Calculated properties

| Crystal | Case | Theory | Remark | Result |
|---|---|---|---|---|
| Si-site P substitution at the coincidence interface joining tetragonal MoSi<sub>2</sub>(110) to Ti(0001) | one impurity atom per 0.71 nm², near-coincidence match of 4:9 surface cells, in-plane rotation 0.1°, misfit accommodated by straining the titanium 2.8% and 2.5% | DFT-PBEsol | the same calculation in r2SCAN missed its lab check; an idealized interface, with no sites tried inside the Ti; a lower structure may exist; a lower, rearranged form isn't counted; the conductor would break within itself first | Rice-Wang change in the work of separation per solute atom (negative if embrittling) (solute on the MoSi2 fracture surface) 0.44 eV |
| Sc-segregated Mo(110)/TiN(001) coincidence interface | one solute atom per 0.84 nm², with TiN strained -1.9% and -4.1% to fit a 12:10 surface-cell match at 26.2° rotation | RPBE | the same calculation in r2SCAN missed its lab check; an idealized interface, with no sites tried inside the TiN; the fracture surfaces are metastable | Rice-Wang change in the work of separation per solute atom (negative if embrittling) (solute on the TiN fracture surface) 2.67 eV |
| silver at the coincidence-lattice interface between Mo(110) and bcc Ta(110) | one impurity atom per 0.63 nm², near-coincidence match of 9:8 surface cells, in-plane rotation 19.5°, misfit accommodated by straining the tantalum 1.1% and 1.1% | DFT-r2SCAN | this method missed its lab check; an idealized interface, with no sites tried inside the Ta; an atom of the conductor has entered the other material | Rice-Wang change in the work of separation per solute atom (negative if embrittling) (solute on the Mo fracture surface) -2.39 eV; change in the work of separation per area (solute on the Mo fracture surface) -0.61 J/m² |
| Au solute at the Σ19 (116)/[1-10] symmetrical tilt grain boundary of bcc Mo | A = 0.61 nm² per solute | DFT-PBEsol | only its sign in r2SCAN was checked against measurements | Rice-Wang change in the work of separation per solute atom (negative if embrittling) (solute left where the cleavage finds it) -0.67 eV |
| carbon solute at the Σ3[1-10](112) symmetrical tilt grain boundary in body-centered cubic tantalum | A = 0.80 nm² per solute | DFT-PBEsol | only its sign in r2SCAN was checked against measurements | Rice-Wang change in the work of separation per solute atom (negative if embrittling) (solute at its most stable site on either fracture surface) 0.38 eV |
| N at the Ta-terminated Cu(111)/B1-TaN(111) coincidence interface | one solute atom per 0.72 nm², with TaN strained -2.3% and -2.3% to fit a 13:9 surface-cell match at 13.9° rotation | RPBE | the same calculation in r2SCAN missed its lab check; an idealized interface, with no sites tried inside the TaN; the partner has distorted; the conductor would break within itself first | Rice-Wang change in the work of separation per solute atom (negative if embrittling) (solute on the Cu fracture surface) 1.99 eV |
| interstitial B at the Σ9 (221)[1-10] symmetric tilt grain boundary in fluorite CoSi2 | A = 1.27 nm² per solute | DFT-r2SCAN | not checked against measurements; it's nearly two separate defects in one place; on the faces it's nearly two separate defects | Rice-Wang change in the work of separation per solute atom (negative if embrittling) (solute left where the cleavage finds it) -0.30 eV; free-surface segregation energy from its most stable form, which pushes one Co off its site into an interstice, in bulk CoSi2 (negative if bound) (solute left where the cleavage finds it) -0.32 eV |
| Hf at the Σ5 (210)[001] symmetric tilt grain boundary in fcc Cu | one solute atom per 0.86 nm² | RPBE | only its sign in r2SCAN was checked against measurements | Rice-Wang change in the work of separation per solute atom (negative if embrittling) (solute at its most stable site on either fracture surface) 0.43 eV |